Mo4Cr3 in Cmmm, #65, W at the Mo position (W_{Mo}) (14-fold site), site fraction 1/16 by r²SCAN -> substitution energy 0.0 eV